Computed values

## orthorhombic VNiAs2 in Pmn21, -0.8% uniaxial strain along [100]
DFT (PBEsol) results
longest distance from Ni to its first shell of neighbours: 2.922 Å
mean transverse strain: 0.246 %